At the DFT (r2SCAN) level, Al<sub>i</sub> in wurtzite AlN (space group P6<sub>3</sub>mc) (M<sub>tot</sub> = 0 μ_B at q = +1, M<sub>tot</sub> = 1 μ_B at q = 0) (remark: such barriers missed their lab check, and real ones can be far lower) shows a classical thermal barrier for electron capture from the 1D configuration-coordinate model, starting charge state +1 of 0.07 eV.